Simulation summary

Compound, Space group, System, Theory, Remark, Result
Ba3Al2Si2, Immm, -, r2SCAN, -, heat of formation -0.5 eV/atom
TlS, R-3m, (10-14) surface, RPBE, relaxed again to a volume 9% larger than its try's, OH adsorption energy (RPBE) 1.37 eV
Gd3GaO6, Cmc21, -, r²SCAN+rVV10, the magnetic order is undecided, magnetization M 0.0 Bohr magnetons per atom
Cs6 Ge2 O7, "P2_1/c, monoclinic", -, HSE06, -, computed bandgap 4.7 eV
ZnMnTe2, R3m, (0001) surface, r²SCAN+rVV10, may be polar, surface energy γ 0.7 J m⁻²
Bi3 Li3 Mg5 Pb1, "R3m, rhombohedral", (13-41) face, r2SCAN, -, surface energy γ 0.5 J m⁻²
Pd1 Y1 Zn1, "Pnma, orthorhombic", -, r2SCAN, -, crystallographic density D_x 7.44 g/cm3; decomposition energy (negative if stable) -40 meV/atom; cohesive energy of the solid 4.00 eV/atom; DOS(E_F) 0.47 per eV per atom
Cu1 Ge1 Zr1, "Pnma, orthorhombic", (013) face, PBEsol, -, surface energy γ 1.9 J m⁻²
Cu1 Si1 Ti1, "Pnma, orthorhombic", (112) face, r2SCAN, -, electron work function 4.5 eV
Ba2 Li3 N4 Ta1, "C2/c, monoclinic", -, r²SCAN+rVV10, -, heat of formation -1.1 eV/atom
Nb7SbSi8O32, I-42m, -, r2SCAN, -, magnetization M 0.0 Bohr magnetons per atom
Bi1 Li1 O2, "P4/nmm, tetragonal", -, vdW-DF3-opt2, -, magnetization M 0.0 Bohr magnetons per atom
C1 Ca1 N2, "R-3m, rhombohedral", -, HSE06, -, computed direct band gap 5.67 eV
In1 Pd5 Se2, "I4/mmm, tetragonal", -, r2SCAN, -, bulk elastic modulus 40 GPa
Hf3 N4 Y1, "P6_3/mmc, hexagonal", -, PBEsol, -, bulk elastic modulus 248 GPa
Be1 Rh2 Ti1, "Fm-3m, cubic", -, r2SCAN, -, heat of formation -0.9 eV/atom
As4 Ni3 O16 Zn3, "P2_1/c, monoclinic", -, r²SCAN+U, -, magnetization M 0.0 Bohr magnetons per atom
2H-YCuO2, -, (10-10) face, r²SCAN+U+rVV10, -, surface energy γ 1.0 J m⁻²
Cd5 O1 S4, "I-4, tetragonal", -, r2SCAN, -, volume per atom 23 Å^3/atom
Ag2 Ge1 S2 Se1, "Cmc2_1, orthorhombic", Pd_Ag center, "r²SCAN, against HSE06's band edges", -, E_C − E_D 1.00 eV; depth ΔE of the deepest defect level from the closer of E_c and E_v 0.46 eV; acceptor transition level of the dopant relative to the valence-band maximum 1.22 eV
Cu2 In5 Zr4, "C2/m, monoclinic", (20-1) face, r2SCAN, -, electron work function 4.3 eV
CdSiN2, Pna21, (110) surface, r2SCAN, -, surface energy γ 1.8 J m⁻²
YInS3, Pnma, neutral In vacancy, r2SCAN, -, change in net spin moment caused by a single vacancy 0.99 Bohr magnetons
Y5Ti3N8, R-3m, neutral N vacancy, r2SCAN, -, change in net spin moment caused by a single vacancy 0.00 Bohr magnetons
Ba1 Cu1 F4, "I4/mcm, tetragonal", -, r2SCAN, -, computed bandgap 2.5 eV
Al4 Ni1 Y1, "Cmcm, orthorhombic", -, r2SCAN, -, volume per atom 17 Å^3/atom
Cu1 Hf1 Pd1, "I4mm, tetragonal", (110) face, r2SCAN, -, surface energy γ 1.7 J m⁻²
In1 Te1 Tm2, "P4/mmm, tetragonal", -, r²SCAN+rVV10, 4f moments left out, magnetization M 0.0 Bohr magnetons per atom
C1 N1 Ti6, "P-31c, trigonal", -, r2SCAN, -, elongation of the Wulff polyhedron 1.02; Wulff shape flatness 1; largest {hkl} Wulff area fraction 36 %; area-weighted mean surface energy from the Wulff construction 2.30 J m⁻²; formation energy ΔE_f for a 5 nm crystallite -0.519 eV/atom; sphericity of the Wulff shape 0.95
F3 Mg3 N1, "Pm-3m, cubic", -, HSE06, -, magnetization M 0.0 Bohr magnetons per atom
α-ThSiO4, -, (100) face, r2SCAN, -, ionization energy 7.1 eV
Co2 Dy5 Ru1, "I4/mcm, tetragonal", -, r2SCAN, 4f moments left out; the magnetic order is undecided, max. atomic moment 1.00 Bohr magnetons; μ_0M 0.05 T; Fermi-level spin polarization magnitude 11 %; energy gain of the FM state over the most stable alternative spin configuration 2 meV per magnetic atom